Computed values

omega-Ta [P6/mmm]
functional: PET-OMat-S (machine-learned potential)
bulk modulus B: 186 GPa
measured: Ta (bcc, Im-3m): bulk modulus = 200 GPa

YScIr4 [F-43m]
functional: PET-OMat-S (machine-learned potential)
bulk modulus B: 202 GPa

W4CoAl7 [Imm2]
functional: MACE-MPA-0 (machine-learned potential)
bulk modulus B: 152 GPa

Ti4NbN5 [R-3m]
functional: PET-OMat-S (machine-learned potential)
bulk modulus B: 275 GPa

HfNiGe [P4/nmm]
functional: MACE-MPA-0 (machine-learned potential)
bulk modulus B: 148 GPa

HfTiNbVN4 [P2/m]
functional: PET-OMat-S (machine-learned potential)
bulk modulus B: 257 GPa

Ba2GaTaO6 [P4/mmm]
functional: GGA-PBEsol
bulk modulus B: 163 GPa

β-K2SO4-type Ba2SiO4
functional: GGA-PBEsol
bulk modulus B: 78 GPa

Pt2NiAg2Cu7 [Pmmm]
functional: EAM (force field)
bulk modulus B: 107 GPa

Ag3Hg [Pm-3m]
functional: r2SCAN+rVV10
bulk modulus B: 103 GPa

Cs2NaI3 [P-3m1]
functional: GGA-PBEsol
bulk modulus B: 12 GPa

GaAl2Sb3 [P3m1]
functional: PET-MAD-S 1.6 (machine-learned potential)
bulk modulus B: 50 GPa

Na2HCl [R-3m]
functional: LDA
bulk modulus B: 27 GPa

Al2NP [P3m1]
functional: PET-OMAD-S (machine-learned potential)
bulk modulus B: 109 GPa

Cd3Hg3Se2Te4 [P3m1]
functional: PET-MAD-S 1.6 (machine-learned potential)
bulk modulus B: 41 GPa

Sc3In2N5 [Immm]
functional: PET-OMat-S (machine-learned potential)
bulk modulus B: 179 GPa